Computed values

rSCAN predicts that NaVO2 (space group R-3m) (lattice fixed to that of NaCrO2) has a net moment of 0.50 μB per atom.